compound, symmetry, system, functional, remark, result
Ca4Rh3H12, Im-3m, "(100) face, outermost layer half a layer of Ca4H2, subsurface H", r2SCAN, -, half the trace of the surface stress tensor (tensile positive) 0.7 N/m
InGaZnO4, P2/m, "Si-on-Ga substitution next to an Al-on-Ga substitution, alloy in an ordered configuration", HSE06, -, "binding energy for p-type limit, EF = Ev (positive if bound) 0.04 eV; binding energy for EF = Ev + Eg/2 (positive if bound) 0.04 eV; binding energy for n-type limit, EF = Ec (positive if bound) 0.04 eV; binding energy for neutral pair from neutral constituents (positive if bound) 0.04 eV"
C-type Dy2O3, -, O vacancy, DD-RSH-CAM, -, "zero-phonon energy for hole capture at a centre of charge +1 4.14 eV; Franck–Condon relaxation energy on hole trapping by the +1 charge state 0.99 eV; average vibrational quantum for hole capture by a center of charge +1 49 meV; HR factor S, lower limit (h⁺ capture, charge state +1) 20.2; ΔEb (classical, nonradiative hole capture, q = +1) 2.52 eV; emission peak energy for radiative hole capture in charge state +1 3.15 eV"
C8H20Cl4N2Pb, P21/c, "H vacancy, 4e site (0.48, 0.71, 0.28), in equilibrium with the decomposition products of the host", r²SCAN+rVV10 with HSE06 band edges, "further charges may be stable; By its imaginary polar vibration the perfect crystal would distort at 0 K, and these numbers are for the undistorted form", E_form (EF at midgap) 1.72 eV